DFT results

According to HSE06, the As<sub>N</sub>–Ca<sub>Ga</sub> pair in wurtzite gallium mononitride (charge 0, spin 1/2, about C3v symmetry, nucleus: Ga with 3 N at 1.91 to 1.95 Å and 1 As at 2.28 Å, 2.28 Å from the atom with the most spin, mean of 3 alike) (remark: the isotropic part lacks core polarization) has an isotropic ⁶⁹Ga hyperfine coupling a of -51.7 MHz and an axial ⁶⁹Ga hyperfine coupling b (A∥ = a + 2b) of 2.56 MHz.